Computed values

We ran DFT-PBEsol on In at the Σ7 symmetric tilt grain boundary with [0001] tilt axis and (21-30) boundary plane in hcp Ru (1 solute atom per 0.61 nm²) (remark: the same calculation in r2SCAN missed its lab check) and found that its lowest segregation energy, referenced to a substitutional site in bulk Ru (negative values favour segregation) is -1.85 eV.